First-principles data

Sc2N(11-20) surface in P63mc (4.8 Å thick film) was studied in HSE06, where its electron work function equals 3.01 eV.
Within r2SCAN, Mn5Si(110) surface in P4/mmm (5.8 Å thick film) (remark: doubtful) is found to have an electron work function of 4.04 eV.
Within r2SCAN, Pt6Ga8Si(0001) surface in R-3 (10.5 Å thick film) is found to have an electron work function of 4.23 eV.
Within HSE06, NbIr(100) surface in Pmma (20.5 Å thick film) is found to have an electron work function of 4.30 eV.
Within BEEF-vdW, Cu11Al(10-10) surface in P-62m (3.8 Å thick film) is found to have an electron work function of 4.56 eV.
V3Cu(100) surface in Cmmm (9.2 Å thick film) was studied in r2SCAN, where its electron work function equals 3.80 eV.
WC-type HfS(11-20) surface in P-6m2 (10.1 Å thick film) was studied in r2SCAN, where its electron work function equals 3.60 eV.
Within r2SCAN, a (001) film of NiHfAs2 (~13 Å thick, indexed on the ordered crystal's axes, outermost As replaced by P) is found to have an electron work function of 4.59 eV.
The (110) surface of BaSr4Ca8 in C2/m (15.5 Å film) was studied in HSE12, where its electron work function equals 2.68 eV.
Within LDA, the (110) surface of MgSc2Ni in P4/mmm (4.5 Å film) is found to have an electron work function of 3.43 eV.
Within HSE06, Sc4IrCu2In(11-20) surface in R-3m (7.0 Å thick film) is found to have an electron work function of 3.72 eV.
Within optB88-vdW, TaWMo2P4(11-20) surface in P3m1 (6.4 Å thick film) is found to have an electron work function of 4.62 eV.
Within LDA, a (0001) film of Fe (about 8 Å thick, with Ni for the outermost Fe) is found to have an electron work function of 5.23 eV.
Within r2SCAN, Co5BSi2(101) surface in I4/mcm (7.7 Å thick film) is found to have an electron work function of 4.56 eV.
Within HSE06, a (110) film of Hf3Nb2C3N2 (about 9 Å thick (on the ordered crystal's own axes), with Ge for the outermost C) is found to have an electron work function of 4.44 eV.
LaY2ScIn4(10-10) surface in R-3m (7.6 Å thick film) was studied in r2SCAN, where its electron work function equals 3.26 eV.